{"compound": "Sr2IO6", "space_group": "P4/mnc", "method": "DFT (r2SCAN)", "Js [T]": 0.087, "spin polarization ratio at the Fermi level [%]": -95}
{"compound": "CrPt6Ga", "space_group": "P4/mmm", "method": "DFT (r2SCAN)", "Js [T]": 0.30, "spin polarization ratio at the Fermi level [%]": 44}
{"compound": "Nb2Fe5GaB2", "space_group": "P4/mbm", "method": "DFT (r2SCAN)", "Js [T]": 0.17, "spin polarization ratio at the Fermi level [%]": -21}
{"compound": "VW3P8", "space_group": "Cm", "method": "DFT (r2SCAN)", "Js [T]": 0.038, "spin polarization ratio at the Fermi level [%]": 12}
{"compound": "Ba3Sr12Mg", "space_group": "P4/mmm", "method": "DFT (r2SCAN)", "Js [T]": 0.006, "spin polarization ratio at the Fermi level [%]": 11}
{"compound": "Ti5Fe7", "space_group": "P-3m1", "method": "DFT (r2SCAN)", "Js [T]": 0.73, "spin polarization ratio at the Fermi level [%]": 7}
{"compound": "Ta4MnCo", "space_group": "I422", "method": "DFT (r2SCAN)", "Js [T]": 0.24, "spin polarization ratio at the Fermi level [%]": -22}
{"compound": "inverse spinel Ni2FeS4", "space_group": "Imma", "method": "DFT (r2SCAN)", "Js [T]": 0.15, "spin polarization ratio at the Fermi level [%]": -25}
{"compound": "Li6CuB4O10", "space_group": "P1", "method": "DFT (r2SCAN)", "Js [T]": 0.060}
{"compound": "FeCo7", "space_group": "Cmmm", "method": "DFT (r2SCAN)", "Js [T]": 2.08, "spin polarization ratio at the Fermi level [%]": -55}
{"compound": "NaUSb2S6", "space_group": "R3", "method": "r²SCAN+rVV10", "Js [T]": 0.045}
{"compound": "Ag6NiF8", "space_group": "R-3", "method": "r²SCAN+U", "Js [T]": 0.11}
{"compound": "Cr5S8", "space_group": "C2/m", "method": "DFT (r2SCAN)", "Js [T]": 0.41, "spin polarization ratio at the Fermi level [%]": 99}
{"compound": "CuMnP2Se6", "space_group": "C2", "method": "r²SCAN+rVV10", "Js [T]": 0.21, "spin polarization ratio at the Fermi level [%]": 100}
{"compound": "CuFe(PO4)2", "space_group": "P1", "method": "r²SCAN+U", "Js [T]": 0.25, "spin polarization ratio at the Fermi level [%]": 99}
{"compound": "Rb3Np(PO4)2", "space_group": "C2/m", "method": "DFT (r2SCAN)", "Js [T]": 0.20}